DFT results

cation-deficient wurtzite Al₀.₇₅Sc₀.₂₅N with 2.08% of cation sites vacant to compensate Hf on 6.25% of cation sites, (0001) film at -2% biaxial strain, one quasi-random Al32Sc12Hf3N48 cell by r2SCAN (remark: the same calculation in r2SCAN+rVV10 missed its lab check) -> optical permittivity perpendicular to c 4.95, optical permittivity along c 5.22
wurtzite-structure AlN containing 6.25 at.% magnesium and 2.08 at.% molybdenum relative to total cations, stress-free, one quasi-random Al44Mg3MoN48 cell by r²SCAN+rVV10 (remark: this method missed its lab check) -> optical permittivity perpendicular to c 4.43, optical permittivity along c 4.72
wurtzite Al₀.₇₅Sc₀.₂₅N with Mg on 2.08% of the cation sites and O on 2.08% of the anion sites, stress-free, one quasi-random Al35Sc12MgN47O cell by PBEsol (remark: the same calculation in r2SCAN+rVV10 missed its lab check) -> optical permittivity perpendicular to c 5.18, optical permittivity along c 5.43
Sc-substituted wurtzite AlN (27.1% cation-site substitution), stress-free, one quasi-random Al35Sc13N48 cell by LDA (remark: the same calculation in r2SCAN+rVV10 missed its lab check) -> optical permittivity perpendicular to c 5.20, optical permittivity along c 5.46
Dy-substituted wurtzite AlN (25% cation-site substitution), stress-free, one quasi-random Al36Dy12N48 cell by HSE06 (remark: the same calculation in r2SCAN+rVV10 missed its lab check) -> optical permittivity perpendicular to c 4.82, optical permittivity along c 4.93
wurtzite-structure AlN containing 16.7 at.% magnesium and 16.7 at.% hafnium relative to total cations, (0001) film at +3% biaxial strain, one quasi-random Al32Mg8Hf8N48 cell by PBEsol (remark: the same calculation in r2SCAN+rVV10 missed its lab check) -> optical permittivity perpendicular to c 5.27, optical permittivity along c 5.66
wurtzite-structure GaN containing 8.33 at.% calcium and 8.33 at.% tin relative to total cations, stress-free, one quasi-random Ga40Ca4Sn4N48 cell by PBEsol (remark: the same calculation in r2SCAN+rVV10 missed its lab check) -> optical permittivity perpendicular to c 6.28, optical permittivity along c 6.48
wurtzite AlN with La on 16.7% of the cation sites, (0001) film at -3% biaxial strain, one quasi-random Al40La8N48 cell by PBEsol (remark: the same calculation in r2SCAN+rVV10 missed its lab check) -> optical permittivity perpendicular to c 5.66, optical permittivity along c 5.88
B-substituted wurtzite AlN (16.7% cation-site substitution), (0001) film at -2% biaxial strain, one quasi-random Al40B8N48 cell by r²SCAN+rVV10 (remark: this method missed its lab check) -> optical permittivity perpendicular to c 4.28, optical permittivity along c 4.56
Sc-substituted wurtzite AlN (41.7% cation-site substitution), (0001) film at -3% biaxial strain, one quasi-random Al28Sc20N48 cell by r²SCAN+rVV10 (remark: this method missed its lab check) -> optical permittivity perpendicular to c 5.12, optical permittivity along c 5.32
wurtzite AlN, (0001) film at -1% biaxial strain by LDA (remark: the same calculation in r2SCAN+rVV10 missed its lab check) -> optical permittivity perpendicular to c 4.42, optical permittivity along c 4.66
wz-Al₀.₇₅Sc₀.₂₅N with O impurities on 12.5% of anion lattice sites, compensated by vacancies on 4.17% of cation lattice sites, stress-free, one quasi-random Al34Sc12N42O6 cell by PBEsol (remark: the same calculation in r2SCAN+rVV10 missed its lab check) -> optical permittivity perpendicular to c 4.93, optical permittivity along c 5.12